{"compound": "K6CoF8", "space_group": "R-3m, No. 166", "method": "r²SCAN+U", "electric field gradient Vzz at Co [×10²¹ V/m²]": 9.11, "EFG asymmetry (Co)": 0.00, "magnitude of CQ(Co) [MHz]": 92.5, "highest-frequency Co NQR line [MHz]": 19.8}
{"compound": "SrCrIn5", "space_group": "P4/mmm, No. 123", "method": "DFT (r2SCAN)", "Cr 3d electron count per atom (filled states)": 5.0, "Cr 3d-band center vs. EF (occupied states) [eV]": -1.87, "In 5s electron count per atom (filled states)": 1.3, "In 5s-band center vs. EF (occupied states) [eV]": -5.18, "In 5p electron count per atom (filled states)": 2.1, "In 5p-band center vs. EF (occupied states) [eV]": -2.52}
{"compound": "Tl3Cu3V2S8", "space_group": "C2, No. 5", "method": "DFT (r2SCAN)", "mean Tl Bader volume [Å³]": 31.6, "mean Cu Bader volume [Å³]": 13.2, "mean V Bader volume [Å³]": 9.3, "mean S Bader volume [Å³]": 27.8}
{"compound": "Mn3Ni12Sb", "space_group": "P4/mmm, No. 123", "method": "DFT (r2SCAN)", "Mn 3d projected DOS at the Fermi level (states/eV per Mn atom)": 0.18, "Ni 3d projected DOS at the Fermi level (states/eV per Ni atom)": 0.50, "Sb 5s projected DOS at the Fermi level (states/eV per Sb atom)": 0.042, "Sb 5p projected DOS at the Fermi level (states/eV per Sb atom)": 0.27}
{"compound": "La5Si2Te2", "space_group": "Cmce", "method": "r²SCAN+rVV10", "ΔEf [eV per atom]": -1.23}
{"compound": "Sc2HfCuAu2Zn3", "space_group": "Amm2, No. 38", "method": "DFT (r2SCAN)", "ΔEf [eV per atom]": -0.52}
{"compound": "Cu2InVS4", "space_group": "Ama2", "method": "hybrid DFT (HSE06)", "calculated bandgap energy [eV]": 2.07}
{"compound": "BaMn2Sb2", "space_group": "I4/mmm, No. 139", "method": "r²SCAN + SOC", "anisotropy constant K [MJ/m³]": 0.62, "MCA energy [meV per magnetic atom]": 0.27}
{"compound": "PtIrTe3", "space_group": "R-3m, No. 166", "method": "r²SCAN+rVV10", "color coordinate L*": 76, "color coordinate a*": 1, "b*": -1, "chroma C*": 2}
{"compound": "La8RuGa2", "space_group": "C2/m, No. 12", "method": "DFT (r2SCAN)", "La 5d electron count per atom (filled states)": 2.3, "La 5d-band center vs. EF (occupied states) [eV]": -1.40, "La 4f electron count per atom (filled states)": 0.2, "La 4f-band center vs. EF (occupied states) [eV]": -1.10, "Ru 4d electron count per atom (filled states)": 7.3, "Ru 4d-band center vs. EF (occupied states) [eV]": -2.12}
{"compound": "Y4AgIn3", "space_group": "P4/mmm, No. 123", "method": "DFT (r2SCAN)", "net magnetization [μB per atom]": 0.00}
{"compound": "Cs2ReBr2Cl4", "space_group": "I4/mmm, No. 139", "method": "r²SCAN+rVV10", "Cs 5p electron count per atom (filled states)": 6.0, "occupied Cs 5p band centre relative to the VBM [eV]": -6.96, "Re 5d electron count per atom (filled states)": 5.0, "occupied Re 5d band centre relative to the VBM [eV]": -2.83, "Br 4p electron count per atom (filled states)": 5.4, "occupied Br 4p band centre relative to the VBM [eV]": -2.02}
{"compound": "Fe3Co", "space_group": "P4/mmm, No. 123", "method": "DFT (r2SCAN)", "net magnetization [T]": 2.48, "DOS spin polarization at EF [%]": -18, "measured": "Fe3Co (phase not stated): saturation magnetisation 2.504 T (298 K)"}
{"compound": "Cu2O2F", "space_group": "C2/c, No. 15", "method": "DFT (r2SCAN)", "Cu 3d electron count per atom (filled states)": 9.1, "Cu 3d-band center vs. EF (occupied states) [eV]": -3.03, "O 2p electron count per atom (filled states)": 5.0, "O 2p-band center vs. EF (occupied states) [eV]": -3.96, "F 2p electron count per atom (filled states)": 5.6, "F 2p-band center vs. EF (occupied states) [eV]": -5.24}
{"compound": "Rb2KU2O7", "space_group": "Cmcm", "method": "hybrid DFT (HSE06)", "largest magnitude of the magnetisation integrated over one U-centred atomic sphere [μB]": 0.82}
{"compound": "Ti5CrFe4", "space_group": "P4/mmm, No. 123", "method": "DFT (r2SCAN)", "reflectance at 450 nm [%]": 59, "reflectance at 550 nm [%]": 58, "reflectance at 633 nm [%]": 58, "reflectance at 650 nm [%]": 57}